compound; space group; functional; result
Y10Bi3Sb3; P-62m; r2SCAN+rVV10; "ħω_p 2.38 eV; vF,rms 3.16 ×10⁵ m/s; resistivity–mean free path product (ρλ) 30.8 ×10⁻¹⁶ Ω m²; plasma frequency along the direction where it is lowest 1.98 eV; maximum plasma frequency 3.03 eV; ρλ product along the best axis 20.7 ×10⁻¹⁶ Ω m²"
FeRhGa2; P4/mmm; r2SCAN; "ħω_p 3.03 eV; vF,rms 5.18 ×10⁵ m/s; resistivity–mean free path product (ρλ) 28.6 ×10⁻¹⁶ Ω m²; plasma frequency along the direction where it is lowest 2.86 eV; maximum plasma frequency 3.35 eV; ρλ product along the best axis 25.0 ×10⁻¹⁶ Ω m²"
Au2PdTe4; Imma; r2SCAN+rVV10; "ħω_p 2.43 eV; vF,rms 3.47 ×10⁵ m/s; resistivity–mean free path product (ρλ) 30.4 ×10⁻¹⁶ Ω m²; plasma frequency along the direction where it is lowest 2.17 eV; maximum plasma frequency 2.55 eV; ρλ product along the best axis 27.1 ×10⁻¹⁶ Ω m²"
Nb2MnCaN4; Cmcm; r2SCAN; "ħω_p 1.13 eV; vF,rms 3.06 ×10⁵ m/s; resistivity–mean free path product (ρλ) 134 ×10⁻¹⁶ Ω m²; plasma frequency along the direction where it is lowest 0.46 eV; maximum plasma frequency 1.80 eV; ρλ product along the best axis 56.9 ×10⁻¹⁶ Ω m²"
GaCu2Te2Se; Cc; r2SCAN+rVV10; "ħω_p 2.76 eV; vF,rms 4.14 ×10⁵ m/s; resistivity–mean free path product (ρλ) 28.5 ×10⁻¹⁶ Ω m²; plasma frequency along the direction where it is lowest 2.32 eV; maximum plasma frequency 3.23 eV; ρλ product along the best axis 20.2 ×10⁻¹⁶ Ω m²"
Sn4Sb3Se; Cmmm; r2SCAN+rVV10; "ħω_p 6.44 eV; vF,rms 11.6 ×10⁵ m/s; resistivity–mean free path product (ρλ) 14.2 ×10⁻¹⁶ Ω m²; plasma frequency along the direction where it is lowest 6.24 eV; maximum plasma frequency 6.80 eV; ρλ product along the best axis 13.6 ×10⁻¹⁶ Ω m²"
IrRhGe2; P21/m; r2SCAN; "ħω_p 4.61 eV; vF,rms 5.15 ×10⁵ m/s; resistivity–mean free path product (ρλ) 12.6 ×10⁻¹⁶ Ω m²; plasma frequency along the direction where it is lowest 2.89 eV; maximum plasma frequency 6.26 eV; ρλ product along the best axis 7.52 ×10⁻¹⁶ Ω m²"
SrRhBN; P4/nmm; r2SCAN; "ħω_p 4.43 eV; vF,rms 6.53 ×10⁵ m/s; resistivity–mean free path product (ρλ) 17.8 ×10⁻¹⁶ Ω m²; plasma frequency along the direction where it is lowest 0.58 eV; maximum plasma frequency 5.41 eV; ρλ product along the best axis 12.0 ×10⁻¹⁶ Ω m²"
RuFeTaSc; F-43m; r2SCAN; "ħω_p 2.09 eV; vF,rms 3.15 ×10⁵ m/s; resistivity–mean free path product (ρλ) 39.9 ×10⁻¹⁶ Ω m²"
NiFe2; Cmcm; r2SCAN; "ħω_p 6.52 eV; vF,rms 6.93 ×10⁵ m/s; resistivity–mean free path product (ρλ) 10.0 ×10⁻¹⁶ Ω m²; plasma frequency along the direction where it is lowest 6.35 eV; maximum plasma frequency 6.66 eV; ρλ product along the best axis 9.72 ×10⁻¹⁶ Ω m²"
SnSc8; I4/mmm; r2SCAN; "ħω_p 1.74 eV; vF,rms 1.51 ×10⁵ m/s; resistivity–mean free path product (ρλ) 27.1 ×10⁻¹⁶ Ω m²; plasma frequency along the direction where it is lowest 1.72 eV; maximum plasma frequency 1.78 eV; ρλ product along the best axis 23.3 ×10⁻¹⁶ Ω m²"
RuCo2Sc6; Immm; r2SCAN; "ħω_p 1.28 eV; vF,rms 1.55 ×10⁵ m/s; resistivity–mean free path product (ρλ) 52.6 ×10⁻¹⁶ Ω m²; plasma frequency along the direction where it is lowest 1.08 eV; maximum plasma frequency 1.46 eV; ρλ product along the best axis 43.2 ×10⁻¹⁶ Ω m²"
Pt2Ca3; R-3; r2SCAN; "ħω_p 2.50 eV; vF,rms 4.03 ×10⁵ m/s; resistivity–mean free path product (ρλ) 33.5 ×10⁻¹⁶ Ω m²; plasma frequency along the direction where it is lowest 2.28 eV; maximum plasma frequency 2.88 eV; ρλ product along the best axis 26.9 ×10⁻¹⁶ Ω m²"
ordered TiTa0.8Nb0.2; C2/m; r2SCAN; "ħω_p 3.54 eV; vF,rms 2.46 ×10⁵ m/s; resistivity–mean free path product (ρλ) 10.4 ×10⁻¹⁶ Ω m²; plasma frequency along the direction where it is lowest 2.71 eV; maximum plasma frequency 4.74 eV; ρλ product along the best axis 5.96 ×10⁻¹⁶ Ω m²"
NiRb2Br4Cl2; I4/mmm; r2SCAN+U+rVV10; "ħω_p 1.93 eV; vF,rms 3.64 ×10⁵ m/s; resistivity–mean free path product (ρλ) 52.0 ×10⁻¹⁶ Ω m²; plasma frequency along the direction where it is lowest 0.58 eV; maximum plasma frequency 2.33 eV; ρλ product along the best axis 36.2 ×10⁻¹⁶ Ω m²"
Al3Fe4V2; P-3m1; r2SCAN; "ħω_p 2.31 eV; vF,rms 2.31 ×10⁵ m/s; resistivity–mean free path product (ρλ) 24.0 ×10⁻¹⁶ Ω m²; plasma frequency along the direction where it is lowest 2.22 eV; maximum plasma frequency 2.47 eV; ρλ product along the best axis 20.7 ×10⁻¹⁶ Ω m²"